Crystal & Symmetry & Functional & Mean distance from the C site to its first shell of neighbours [Å] \\
\hline
Ta3NbC5 & Cm, no. 8 & r²SCAN & 2.207 \\